compound  method  remark  migration barrier of the pair of substitutional W and a vacancy on Ru sites (along [1-100]) [eV]  migration barrier of the pair of substitutional W and a vacancy on Ru sites (along [11-2-2]) [eV]  migration barrier of the W interstitial or interstitialcy (along [1-100]) [eV]
W diffusion along the (11-23)[1-100] symmetric tilt grain boundary in hcp Ru  RPBE  the same calculation in r2SCAN missed its lab check  1.23  1.23  0.93